crystal & symmetry & system & method & result \\
\hline
Ga$_{6}$ON$_{5}$ & R3m, no. 160 & - & r2SCAN & computed minimum direct band gap 1.76 eV \\
PdTl$_{2}$As$_{4}$Se$_{6}$S$_{2}$ & P-1, no. 2 & - & HSE06 & computed band-gap energy 1.45 eV \\
PtCa$_{3}$P$_{2}$ (101) & Pnma, no. 62 & - & r2SCAN & work function Φ 2.61 eV \\
Sc$_{2}$Ge$_{2}$O$_{7}$ (scandium pyrogermanate) & P4$_{3}$2$_{1}$2, no. 96 & - & r2SCAN+rVV10 & magnetization M 0.00 μB per atom \\
VTaC & P3m1, no. 156 & - & r2SCAN & magnetization M 0.00 μB per atom \\
ReMo$_{2}$W (221) & Fm-3m, no. 225 & - & r2SCAN & work function Φ 4.19 eV \\
Ge$_{3}$Ir$_{2}$S$_{3}$ & R-3, no. 148 & carriers: holes & PBEsol, with HSE06's band energies & acoustic scattering fraction of the p-type resistivity ρ$_{ac}$/ρ (nearest 5%) 0.00 %; HSE06 valence-band density-of-states mass 0.16 m_e \\
Ni$_{3}$CuO$_{4}$ & P4$_{1}$22, no. 91 & - & r2SCAN+U+rVV10 & bulk modulus 206 GPa \\
ScMo2C2H & Immm & - & PBEsol & volume 10.4 Å3/atom \\
Pd$_{3}$MgCa$_{2}$ (10-11) & R-3m, no. 166 & - & r2SCAN & γ$_{surf}$ 0.97 J m-2 \\
MoHfC$_{2}$ & R-3m, no. 166 & - & r2SCAN & theoretical density 10.99 g/cm3; crystal binding energy relative to isolated atoms 7.35 eV/atom; electronic DOS g(E$_{F}$) 0.30 per eV per atom \\
Fe$_{4}$GeSe$_{6}$ & P-4m2, no. 115 & - & r2SCAN & formation energy from the elements -0.36 eV/atom \\
In$_{4}$S$_{5}$ & C2/m, no. 12 & - & r2SCAN+rVV10 & theoretical density 5.12 g/cm3; formation energy with respect to competing phases 67 meV/atom; crystal binding energy relative to isolated atoms 3.56 eV/atom; electronic DOS g(E$_{F}$) 0.22 per eV per atom \\
GeSiAsP & R3m, no. 160 & - & r2SCAN+rVV10 & magnetization M 0.00 μB per atom \\
CaF2-type platinum dialuminide & - & - & r2SCAN & bulk modulus 144 GPa \\
RuMoB$_{4}$ & P-6m2, no. 187 & - & r2SCAN & magnetization M 0.00 μB per atom \\